HSE06 on r²SCAN geometries run on amorphous InGaZnO4 of low density (4.75 g/cm³), O atom (bonded to 1 Ga and 2 Zn at 1.82 to 1.95 Å), defect-free, quenched sample 7 (remark: such values missed their lab check; a learned potential made the glass) finished: quadrupole coupling C_Q of ¹⁷O = 4.82 MHz